Within DFT-r2SCAN, GaInBa3Si2 (Imm2, #44) is found to have a magnitude of the Ga quadrupole coupling constant of 5.81 MHz and a highest ν_NQR(Ga) of 2.98 MHz.
Pd2RuY8 (C2/m, #12) was studied in DFT-r2SCAN, where its magnitude of the Pd quadrupole coupling constant equals 134 MHz and its highest ν_NQR(Pd) equals 39.4 MHz.
Within r²SCAN+rVV10, Ca2RbCsAs2 (P4mm, #99) is found to have a magnitude of the Rb quadrupole coupling constant of 5.36 MHz, a highest ν_NQR(Rb) of 2.68 MHz, a Vzz(Ca) of 2.22 ×10²¹ V/m², an asymmetry parameter η of the Ca EFG tensor of 0.06, a magnitude of the Ca quadrupole coupling constant of 2.19 MHz and a highest ν_NQR(Ca) of 0.469 MHz.
Within DFT-r2SCAN, TiInS2 (R-3m, #166) is found to have a magnitude of the Ti quadrupole coupling constant of 12.8 MHz, a highest ν_NQR(Ti) of 2.74 MHz, a Vzz(S) of 2.30 ×10²¹ V/m², an asymmetry parameter η of the S EFG tensor of 0.00, a magnitude of the S quadrupole coupling constant of 3.86 MHz and a highest ν_NQR(S) of 1.93 MHz.
Within DFT-r2SCAN, Cu2MgSe2 (Pnnm) is found to have a magnitude of the Mg quadrupole coupling constant of 6.15 MHz, a highest ν_NQR(Mg) of 1.83 MHz, a Vzz(Se) of 5.03 ×10²¹ V/m² and an asymmetry parameter η of the Se EFG tensor of 0.69.
CaRu2GeN (Cmcm) was studied in DFT-r2SCAN, where its magnitude of the Ru quadrupole coupling constant equals 96.5 MHz, its highest ν_NQR(Ru) equals 25.9 MHz, its Vzz(Ge) equals -4.01 ×10²¹ V/m², its asymmetry parameter η of the Ge EFG tensor equals 0.76, its magnitude of the Ge quadrupole coupling constant equals 19.0 MHz and its highest ν_NQR(Ge) equals 3.01 MHz.
AgCa2SrN (P4/mmm, #123) was studied in r²SCAN+rVV10, where its magnitude of the Ca quadrupole coupling constant equals 10.6 MHz, its highest ν_NQR(Ca) equals 2.26 MHz, its Vzz(Ag) equals -5.02 ×10²¹ V/m², its asymmetry parameter η of the Ag EFG tensor equals 0.00, its Vzz(N) equals 0.27 ×10²¹ V/m² and its asymmetry parameter η of the N EFG tensor equals 0.00.
Ba2CuP2O8 (C2/m, #12) was studied in DFT-r2SCAN, where its magnitude of the Cu quadrupole coupling constant equals 35.2 MHz, its highest ν_NQR(Cu) equals 17.6 MHz, its Vzz(P) equals -1.86 ×10²¹ V/m² and its asymmetry parameter η of the P EFG tensor equals 0.89.